Computed values

Crystal  Symmetry  Case  Functional  Remark  Result
pristine Mo(110)  -  reaction [O]* + Ru(tmm)(CO)3 → [O]Ru(tmm)(CO)2* + CO (Ru(tmm)(CO)3 = tricarbonyl(trimethylenemethane)ruthenium) at a full inhibitor layer of acetic acid (bound by AcOH → C2H3O* + O* + ½ H2; 3.9 per nm²), less one molecule per cell,, slab cell with a surface area of 1.54 nm²  r²SCAN+rVV10  not checked against measurements  energy change of reaction from isolated reactants to adsorbed products -1.18 eV; E(separated products) − E(separated reactants) 0.54 eV
4H-SiC  P63mc  F on C's site next to a vacancy of Si, 4H polytype, charge -2, spin 1/2, on the hexagonal site of Si and the quasi-cubic site of C, about C1 symmetry, nucleus: C with 3 Si at 1.83 to 1.84 Å, with the most spin  hybrid DFT (HSE06)  -  A(¹³C) principal value (smallest in magnitude) 62.8 MHz; intermediate-magnitude principal value of the ¹³C hyperfine tensor 62.9 MHz; ¹³C hyperfine principal value A_zz (largest in magnitude) 246 MHz; core-polarization correction to the ¹³C Fermi-contact hyperfine coupling -70.1 MHz
fluorinated silicate glass (SiOF) containing 7 at.% F (Si36F8O68 cell)  -  reaction Si-O + NH3 → Si-NH2 + H-O of one molecule with one Si-O bond, mean value for 3 representative bonds  rev-vdW-DF2 on r²SCAN+rVV10 geometries  barely checked against measurements; the glass is a bond-switching model; probably about 0.2 eV too low, to judge by coupled cluster on molecules; at some sites it includes the molecule's move from another atom, where it may react more easily  activation energy E_a from the lowest-energy pre-reaction state at the bond 1.74 eV
gas-phase ion-pair formation e⁻ + InEtCl2 → InCl2⁻ + C2H5⁺ + e⁻  -  -  B2GP-PLYP-D3(BJ)//ωB97X-D3(BJ)  not checked against measurements  0 K thermochemical limit for the reaction 7.20 eV